Mg₂Zn₂S₂SeTe (space group Pmm2), (1,1) superlattice by HSE06 -> calculated band gap 2.01 eV
V4MoWMnFe (space group Pm), 2 + 2 superlattice by SevenNet-0 (machine-learned potential) -> bulk modulus 220 GPa